DFT results

Sc4ZrRu5 (space group P4/mmm), (101) surface, 12.5 Å film / HSEsol / calculated electronic band gap 0.00 eV